DFT results

formula	space group	theory	result
NH4YbP2O7	P21/c	r2SCAN	other spins edge below the valence band top 0.36 eV; other spins edge above the conduction band bottom 4.45 eV
AgC2O2	P21/c	r2SCAN+rVV10	hole mass (at 2° from c) 1.8 m_e; hole mass (along b) 3.3 m_e; hole mass (at 2° from the normal to the bc plane) 4.1 m_e
Ti2NbGe	P4/mmm	r2SCAN	interband ε2 (0.5 eV) 47; interband ε2 (0.75 eV) 49; interband ε2 (1 eV) 38; interband ε2 (1.25 eV) 30; interband ε2 (1.5 eV) 33; interband ε2 (2 eV) 25
TaMnIrZn	I-4m2	r2SCAN	states at the Fermi level 0.10 per eV per atom
ordered K2Se0.5S0.5	R-3m	r2SCAN+rVV10	volume 35.1 Å³ per atom
Au2ZrGe	P4/mmm	r2SCAN	nearest neighbours (Au–Au) 2.78 Å; nearest neighbours (Zr–Ge) 2.78 Å
K3Nd2HoO6	C2/m	r2SCAN shifted to the HSE06 gap	refractive index at 589 nm (perpendicular to the ab plane) 1.80; refractive index at 589 nm (along a) 1.89; refractive index at 589 nm (along b) 1.89
Ra2LaCu2CoO7	Pmmm	r2SCAN+U	electron mass (along b) 0.47 m_e; electron mass (along a) 0.71 m_e; electron mass (along c) 3.7 m_e